Computed values

compound	system	method	remark	Et − Ev (+1/0), a-In3GaZn2O8 [eV]
an O vacancy with 2 N in place of 2 O beside it near the interface of amorphous HfO2 on amorphous In3GaZn2O8	0.5 Å into the amorphous In3GaZn2O8 from interface 1	HISS	one site in one model; a metastable level in HSE06; the same calculation in HSE06 missed its lab check	2.10
V_O defect in the interface region of a-Al2O3 on a-In3GaZn2O8	layer: amorphous In3GaZn2O8, distance from interface 1: 2.3 Å, bonded atoms: 2 Ga + 1 Zn	DFT-r2SCAN	one site in one model; a metastable level in HSE06; the glass itself may hold the carrier; not converged with the cell's size; the same calculation in HSE06 missed its lab check	1.06